formula & space group & system & theory & remark & result \\
\hline
MoO$_6$W & No. 6 & - & PBE & doubtful & hole mass (harmonic mean over directions) 1.753 m_e \\
Bi (bismuth) & - & (11-20)-oriented slab, thickness ~14 Å, Ge replacing the outermost Bi atoms & PBEsol & doubtful & density of states within about 0.2 eV of the Fermi level 0.262 states/eV per atom \\